Calculated properties

Crystal  Symmetry  Functional  Remark  E_mix (ref. Ag₄TeSe₅ and Ag₄TeS₅, both I4/m) [meV atom⁻¹]
monoclinic Ag₄TeSe₃S₂  #8  HSE06  doubtful: it includes the strain energy of another functional's geometry  -0.836